At the HSE06+D3 level, Ca₄ClF₃At₄ (No. 121) (remark: doubtful: the cell and its end members may not have kept one structure) shows an energy of mixing from CaFAt and CaClAt in the P4/nmm structure of 46.77 meV/atom.